Calculated properties

MVS gives tin zinc telluride (SnZnTe2) (space group P6_3mc) an electron band mass of 0.31 m0.
r2SCAN+D3(BJ) predicts that lithium yttrium bromide (LiYBr4) (space group P2/m) (uniaxial strain ε = +2% along [010]) has a theoretical lowest direct bandgap of 3.465 eV.
PBEsol predicts that ordered HgSe0.125Te0.875 (space group Pmm2) has a Voigt–Reuss–Hill shear modulus of 13.87 GPa, a Hill-averaged Young's modulus of 37.57 GPa, a Voigt-Reuss-Hill Poisson ratio ν_VRH of 0.354, a polycrystalline longitudinal elastic wave velocity v_l of 2.785 km s⁻¹, a polycrystalline shear wave velocity of 1.324 km s⁻¹ and a θ_D from the mean sound velocity of 137.1 K.
r2SCAN predicts that In4GaP4As (space group I-4m2) has a hole effective mass m_h* harmonically averaged over directions of 0.155 m0, a Voigt–Reuss–Hill shear modulus of 36.46 GPa, a Hill-averaged Young's modulus of 93.02 GPa, an elastic stiffness constant C11 of 125.0 GPa and an elastic stiffness constant C12 of 28.48 GPa.
r2SCAN gives indium gallium aluminum oxide (In2GaAlO6) (space group Cm) a cell length a of 12.31 Å, a lattice parameter b of 3.196 Å, a c-axis length of 5.948 Å, a D_calc of 6.033 g/cm³, an average nearest-neighbour interatomic distance of 1.913 Å and a cell angle beta (conventional cell) of 96.65 degrees.
PET-OMat-S (machine-learned potential) predicts that intermetallic RuNi3 (space group Pm-3m) has an average volume per atom of 11.7 Å3/atom.
rVV10 predicts that C6H5I2N (space group P2_12_12_1) ((010) in-plane biaxial strain of -1%) has an E_strain of 0.154 meV atom⁻¹ and an avg. in-plane stress (+ = tension) of -0.151 GPa.
r2SCAN+D4 gives LiH3O2 (space group C2/m) ((001) in-plane biaxial strain of -0.75%) an electron band mass of 0.56 m0.
HSE06 gives MnPSiO (space group Pmc2_1) a maximum local spin moment of 3.988 μ_B.
PET-OMat-S (machine-learned potential) gives CuRhAl4 (space group Cmmm) a lowest ω_opt(Γ) (< 0 if imaginary) of -95.20 cm-1.
r2SCAN+SOC predicts that intermetallic Sc5IrGa2 (space group I4/mmm) has a D(E) averaged from about 0.2 eV below to about 0.2 eV above E_F of 0.775 states/eV per atom.
r2SCAN gives C3H5N9 (space group P-1) (-1% biaxial strain in the (001) plane) a hole effective mass m_h* harmonically averaged over directions of 5.471 m0.